First-principles data

With PBE0-D3(BJ)/SMD//B3LYP-D4, we obtain for Ge–Si bond cleavage by aqueous HF2⁻ in Ge(OSiH3)2(SiH3)-SiH3 (a cluster model of SiGe beneath its native oxide) (3 additional explicit H₂O, etchant at 1 mol L⁻¹, alternative pathway (associative) rather than the lowest found) (remark: this method missed its lab check; rough, as a constrained structure stands in for a saddle; ωB97M-V's barriers for Ge and SiGe are far above those from measured etch rates) a Gibbs energy barrier at 25 °C (largest rise from the reactants or any minimum reached first) of 157.3 kJ/mol.